First-principles data

| Compound | Symmetry | System | Functional | Mean C–N distance (defect C to 3 N neighbours) [angstrom] |
|---|---|---|---|---|
| BN | F-43m | C on B's site, charge -1, Cs symmetry | HSE06 at r2SCAN's lattice | 1.479 |